Calculated properties

Formula  System  Functional  Remark  C_Q(¹⁷O) [MHz]
amorphous InGaZnO4 (cooled at 3 K/ps)  O atom (bonded to 1 In and 2 Ga; 2.77 Å from the defect) at interstitial H (charge -1; as a hydroxyl; nearest metals Ga at 2.4 Å, In at 2.7 Å, Ga at 2.7 Å, In at 2.9 Å and Ga at 3.2 Å)  HSE06 on r2SCAN geometries  such values missed their lab check; a learned potential made the glass; it may ionize in a larger cell; metals trap two of the electrons, and in HSE06 such forms are almost never as stable as charge +1  6.21